Formula, Symmetry, Functional, Result
tetragonal Cu2CdSnSe4 (copper cadmium tin selenide), I-42m, DFT-LDA, formation energy -0.33 eV per atom
orthorhombic MgGa2SiN4, Pmn21, HSE06 hybrid DFT, calculated least direct gap 4.58 eV; calculated band gap with spin-orbit coupling 4.50 eV